Computed values

[r²SCAN] As substituting for Si at the coincidence interface of C54 TiSi2(001) with Ta-terminated WC-type TaN(0001), most stable site, one solute atom per 1.38 nm², matched at 7:19 surface cells, rotated by 4.2°, TaN strained by -1.2% and -1.8%, with a the shortest axis and c the longest (remark: an idealized interface, with no sites tried inside the TaN; the host has moments that may be an artifact): r_min(As–Si) measured from the solute = 2.44 Å, r_min(As–Ti) measured from the solute = 2.44 Å, r_min(As–Ta) measured from the solute = 2.55 Å, q_Bader of the As solute = -1.19 e, Voronoi volume of the As solute = 14.7 Å3
[r²SCAN] interstitial As at the Σ5 (210)[001] symmetric tilt grain boundary in diamond-cubic Si, most stable site, charge 0, one solute atom per 0.99 nm²: r_min(As–Si) measured from the solute = 2.28 Å, q_Bader of the As solute = -0.96 e, magnetic moment of the As solute (Hirshfeld) = 0.39 μB, Voronoi volume of the As solute = 21.8 Å3